DFT results

Crystal, Symmetry, Method, Logarithmic derivative of the magnetic moment with respect to volume, B [GPa]
CrNi8, "I4/mmm, No. 139", r²SCAN, 1.80, 198